Simulation summary

Within DFT-LDA, Pb3HfTi2O9 (space group Cmmm) (at 2 GPa) is found to have a calculated energy band gap of 1.94 eV.
Within GGA-PBEsol, Li2ZnSnSe4 (space group I-4) is found to have a calculated energy band gap of 1.42 eV. As measured, Li2ZnSnSe4 (monoclinic, Pc) has a band gap of 1.87 eV.
InGa2BN4 (space group Cm) was studied in GW (G₀W₀@PBE), where its calculated energy band gap equals 2.12 eV.
Within LAK, Na2CaNI (space group P4/mmm) is found to have a calculated energy band gap of 0.57 eV.